Simulation summary

amorphous In-Ga-Zn oxide (In:Ga:Zn = 1:4:1), O atom (neighbours Ga at 1.82 Å (which has 4 O), Ga at 1.98 Å (5 O), In at 2.22 Å (5 O)), defect-free, quenched sample 7
functional: r2SCAN ΔSCF
remark: not checked against measurements; a learned potential made the glass
O 1s core-level binding energy shift relative to the O average in the defect-free film: -0.27 eV

monoclinic HfO2 in P21/c, Zr on Hf's site next to interstitial N, charge +3, atom: O with 1 N at 1.44 Å and 3 Hf at 2.24 to 2.60 Å, 1.4 Å from the defect
functional: HSE06 ΔSCF on r2SCAN geometries
remark: such values missed their lab check
O 1s core-level shift relative to the same site in the perfect crystal: 2.53 eV
O 1s core-level shift with respect to the site-averaged pristine bulk value: 2.79 eV